Calculated properties

PBE predicts that a sheet of Zr3Se2S4 (remark: doubtful: it includes the strain energy of another functional's geometry) has a ΔE_mix vs. isostructural 2D ZrSe₂ and 2D ZrS₂ of -1.208 meV/atom.